Simulation summary

TaCo2 [Fd-3m, cubic], spin polarization neglected by r²SCAN → shear modulus 139 GPa, Young's modulus (Y) 357 GPa
LuRh4B4 [P42/nmc] by GGA-PBE → shear modulus 93.6 GPa, Young's modulus (Y) 248 GPa
Ti2Ga2Al3Ge [P4mm, tetragonal] by r²SCAN → shear modulus 88 GPa, Young's modulus (Y) 210 GPa
LaNiZn [Pnma, orthorhombic] by GGA-PBE → shear modulus 16.2 GPa, Young's modulus (Y) 45 GPa
ThNi2B2 [C2/c], no spin by r²SCAN → shear modulus 57 GPa, Young's modulus (Y) 155 GPa
HfAl3C3 [P6_3/mmc, hexagonal] by GGA-PBE → shear modulus 142.1 GPa, Young's modulus (Y) 340 GPa
W3MnB4 [Pmm2, orthorhombic] by r²SCAN → shear modulus 207.3 GPa, Young's modulus (Y) 511 GPa
natisite-type Na2TiGeO5 by r²SCAN → shear modulus 48 GPa, Young's modulus (Y) 124 GPa
Sc3MgAu2In3 [P-62m, hexagonal], spin polarization neglected by r²SCAN → shear modulus 43 GPa, Young's modulus (Y) 110 GPa
ZrOsB [P-62m, hexagonal] by r²SCAN → shear modulus 166 GPa, Young's modulus (Y) 411 GPa
Li4PdCdGe2 [R3m] by r²SCAN → shear modulus 33 GPa, Young's modulus (Y) 84 GPa
Ca2SiB7 [Cmmm, orthorhombic] by r²SCAN → shear modulus 97 GPa, Young's modulus (Y) 234 GPa
Ba2AuSb [Fm-3m] by r2SCAN+rVV10 → shear modulus 19.4 GPa, Young's modulus (Y) 49.6 GPa
AgBaF4 [I4/mcm, tetragonal] by r²SCAN → shear modulus 17 GPa, Young's modulus (Y) 47 GPa
He2NiO2 [R-3m, rhombohedral] by r2SCAN+rVV10 → shear modulus 20 GPa, Young's modulus (Y) 48 GPa
Pd3In2Bi4 [P4/mmm, tetragonal] by r²SCAN → shear modulus 9 GPa, Young's modulus (Y) 25 GPa